(11-20) ZrMo2SiC4 surface [P3m1, trigonal], film 3.4 angstroms in thickness
functional: HISS+SOC
remark: doubtful: it includes the strain energy of another functional's geometry
surface formation energy: 2.07 J/m^2